DFT results

Rb3YF6 (rubidium yttrium fluoride) (space group Fm-3m); r2SCAN meta-GGA; DOS effective mass md* of the conduction band: 0.54 mₑ; effective DOS Nc (T = 300 K): 1e+19 cm⁻³; energy separation between the two lowest conduction bands: 2.52 eV; effective mass of holes: 2.1 mₑ; hole density-of-states effective mass: 33 mₑ; effective density of states for holes at room temperature: 4.7e+21 cm⁻³
C18H13Cl2NO2 (space group P-1); r2SCAN+rVV10; DOS effective mass md* of the conduction band: 6.3 mₑ; effective DOS Nc (T = 300 K): 4e+20 cm⁻³; energy separation between the two lowest conduction bands: 0.07 eV; effective mass of holes: 12 mₑ; hole density-of-states effective mass: 8.3 mₑ; effective density of states for holes at room temperature: 6e+20 cm⁻³